Computed values

| formula | space group | theory | static εr |
|---|---|---|---|
| ScNbO4 | #15 | DFT-PBEsol | 31.1 |